{"compound": "tetragonal MgLa5Sc2", "space_group": "#107", "system": "neutral point defect Mg_i, supercell of 32 atoms", "method": "BEEF-vdW", "density of states N(E) averaged over approximately E_F ± 0.4 eV [states/eV per atom]": 1.409}
{"compound": "tetragonal Sr3Cu2O7", "space_group": "#139", "system": "point defect Ca_Sr (9-fold site), 1/12 substitution", "method": "rev-vdW-DF2", "density of states N(E) averaged over approximately E_F ± 0.4 eV [states/eV per atom]": 0.531}
{"compound": "CrCoP", "space_group": "Pnma", "method": "TM", "density of states N(E) averaged over approximately E_F ± 0.4 eV [states/eV per atom]": 0.872, "degree of spin polarisation around E_F [%]": 40.47, "maximum spin magnetic moment on a single atom [μ_B]": 1.641}
{"compound": "MgCu6O8", "space_group": "Fm-3m", "system": "neutral O vacancy, 30-atom cell", "method": "hybrid DFT (HSE06)", "density of states N(E) averaged over approximately E_F ± 0.4 eV [states/eV per atom]": 0.325}
{"compound": "CaCuAl", "space_group": "P31m", "method": "DFT (r2SCAN)", "density of states N(E) averaged over approximately E_F ± 0.4 eV [states/eV per atom]": 0.498}
{"compound": "tetragonal Ba2ZrMoO6", "space_group": "#139", "method": "DFT (r2SCAN)", "density of states N(E) averaged over approximately E_F ± 0.4 eV [states/eV per atom]": 0.264, "degree of spin polarisation around E_F [%]": 96.40, "maximum spin magnetic moment on a single atom [μ_B]": 1.209}
{"compound": "tetragonal ScHf5Si4", "space_group": "#83", "system": "neutral point defect Vac_Hf (6-fold site), supercell of 40 atoms", "method": "DFT-PBEsol", "density of states N(E) averaged over approximately E_F ± 0.4 eV [states/eV per atom]": 0.706}
{"compound": "monoclinic InGa3N2As2", "space_group": "#6", "method": "HISS", "density of states N(E) averaged over approximately E_F ± 0.4 eV [states/eV per atom]": 0.053}
{"compound": "triclinic La6PtSe3S2", "space_group": "#2", "method": "hybrid DFT (HSE06)", "density of states N(E) averaged over approximately E_F ± 0.4 eV [states/eV per atom]": 0.453}
{"compound": "Sc3Hf2NbN6", "space_group": "C2/m", "method": "BEEF-vdW", "density of states N(E) averaged over approximately E_F ± 0.4 eV [states/eV per atom]": 0.304}
{"compound": "trigonal GaAl2N2As", "space_group": "#156", "method": "r²SCAN+D4", "density of states N(E) averaged over approximately E_F ± 0.4 eV [states/eV per atom]": 0.111}
{"compound": "tetragonal BaPt2As2", "space_group": "#139", "system": "neutral point defect Vac_Ba, supercell of 25 atoms", "method": "DFT (r2SCAN)", "density of states N(E) averaged over approximately E_F ± 0.4 eV [states/eV per atom]": 0.373}